With r2SCAN, we obtain for ordered HfTa₀.₅Nb₀.₅Si₀.₇₅Ge₀.₂₅ (C2) a mean Ge–neighbor distance (9 nearest neighbors) of 2.772 angstrom and a mean Si–neighbor distance (9 nearest neighbors) of 2.757 angstrom.